Simulation summary

1. intermetallic KCdSn3 in I4mm: r2SCAN, for the best-conducting or the mean polarisation (remark: above a zero of ε1 at 2.05 eV that is too damped to count) energy of the lowest plasmon for the best-conducting or the mean polarisation 10.87 eV
2. intermetallic RbSrBi in P6_3/mmc: r2SCAN+rVV10 energy of formation -0.9 eV per atom
3. rock-salt AgO, wavelength: 633, thickness: 10: r2SCAN, from the optical spectrum plasma energy of the free electrons 6.78 eV
4. fluorite-type ScH2 in Fm-3m: PBEsol phonon-limited resistivity at 300 K along the best direction 11.08 μΩ cm, ratio of the highest to the lowest resistivity by direction 1.00, phonon-limited resistivity at 77 K by Ziman's formula 0.78 μΩ cm, rise of the phonon-limited resistivity with temperature at 300 K 0.46 % per K, Drude lifetime of the electrons at 300 K 19.3 fs, plasma energy in PBEsol 4.79 eV